| Crystal | System | Theory | Remark | Quadrupole coupling C_Q of ¹⁷O [MHz] |
|---|---|---|---|---|
| low-density a-InGaZnO4 (ρ = 4.75 g/cm³) | O atom (bonded to 1 In, 1 Ga and 1 Zn; 3.38 Å from the defect) at interstitial H (charge +1; as a hydroxyl; nearest metals In at 2.6 Å, In at 2.6 Å, Zn at 3.7 Å, Zn at 3.7 Å and Zn at 3.8 Å) | LAK on r2SCAN geometries | such values missed their lab check; a learned potential made the glass; the sign means little, as η is near 1 | 4.14 |